{"compound": "hydroxylated monoclinic HfO2(001), with 7.6 bridging OH per nm²", "system": "surface Hf atom (bonded to 6 O, and to F of the adsorbate; 1.2 Å below the adsorbate-free surface's top heavy atom) beside intact adsorbed SiF4, coverage 0.95 per nm²", "method": "r2SCAN on r2SCAN+rVV10 geometries", "ground-state q_Bader(Hf) [e]": 2.68, "Bader atomic charge q(Hf) in the core-hole final state, hole charge counted [e]": 2.84}